Computed values

reaction Mo((CH3)3CN)* + O* → Mo(CH3C(CH2)(CH3)N)* + OH* on Mo(110) | harmonic transition-state theory on r²SCAN+rVV10//rev-vdW-DF2 (remark: the same calculation in rev-vdW-DF2 missed its lab check on barriers; a bond is so stretched that an adsorbate may be little more than its pieces; a ligand is bound by another atom than usual; the barrier may be far too high, as the path may not begin at the reactant's lowest pose) | log10 of the forward rate constant in s⁻¹ at 200 °C, per site at unit coverages -5.8 | log10 of the forward rate constant in s⁻¹ at 300 °C, per site at unit coverages -2.6 | log10 of the forward rate constant in s⁻¹ at 400 °C, per site at unit coverages -0.3
loss of one O atom from adsorbed HCO to the Rh(111) surface, leaving CH* and O*, at a CHC precoverage of 4.0 per nm², 1.01 nm² surface supercell | harmonic transition-state theory on RPBE//rev-vdW-DF2 (remark: the surface itself rearranges; the layer rearranges into a lower form than its reference; counts from the reactant's rearranged layer) | log₁₀ of the forward rate constant kf (s⁻¹) at 200 °C -5.1 | log₁₀ of the forward rate constant kf (s⁻¹) at 300 °C -1.9 | log₁₀ of the forward rate constant kf (s⁻¹) at 400 °C 0.3
reaction of Ru(C2H5)* with H* forming Ru* and C2H6* on Ru(0001) | harmonic transition-state theory on rev-vdW-DF2 (remark: this method missed its lab check on barriers; only an estimate, as no saddle converged) | log10 of the forward rate constant in s⁻¹ at 200 °C, per site at unit coverages 4.6 | log10 of the forward rate constant in s⁻¹ at 300 °C, per site at unit coverages 6.2 | log10 of the forward rate constant in s⁻¹ at 400 °C, per site at unit coverages 7.4 | log10 of the site-normalized backward rate constant in s⁻¹ at unit coverages, 300 °C 9.6
the reaction Ir(CH2CHCHCH2)(Cp)* + O* → Ir(CH2CHCCH2)(Cp)* + OH* on Ir(111) | harmonic transition-state theory on RPBE//rev-vdW-DF2 (remark: a lower path, on which other bonds change too, may exist; no saddle was found on the path) | log10 of the forward rate constant in s⁻¹ at 200 °C, per site at unit coverages 7.7 | log10 of the forward rate constant in s⁻¹ at 300 °C, per site at unit coverages 8.8 | log10 of the forward rate constant in s⁻¹ at 400 °C, per site at unit coverages 9.6 | log10 of the site-normalized backward rate constant in s⁻¹ at unit coverages, 300 °C -8.7